Task: estimate the transition-state theory on r²SCAN+rVV10 result for one triplet O2 molecule in hydrogen-free a-SiOC containing 9 at.% carbon (Si42C10O64 cell) (bottleneck of one supercell, Si10C1O9 ring, centered 2.35 Å from the nearest atom of the pristine host, shortest guest–host distance 2.49 Å for O···O) (remark: not checked against measurements; the glass is a bond-switching model; the search can miss sites where the gas takes an electron or reacts; uncertain by an order of magnitude or more; a real film may be far more permeable).
Answer: log10 of the permeability in mol/(m s Pa) (that cell's, dilute gas, 25 °C) -21.1, log10 of the permeability in mol/(m s Pa) (that cell's, dilute gas, 200 °C) -18.9, log10 of the permeability in mol/(m s Pa) (that cell's, dilute gas, 400 °C) -17.7 and log10 of the permeability in mol/(m s Pa) (that cell's, dilute gas, 900 °C) -16.3